Computed values

D024 Ni3Ti by BEEF-vdW → density of states N(E) averaged over approximately E_F ± 0.4 eV 0.348 states/eV per atom
NbW3S3Se5 (space group P3m1), -1% biaxial strain in the (0001) plane by r²SCAN+D3(BJ) → density of states N(E) averaged over approximately E_F ± 0.4 eV 0.251 states/eV per atom, strain energy per atom 3.424 meV atom⁻¹, ⟨σ_∥⟩ (tension positive) -2.612 GPa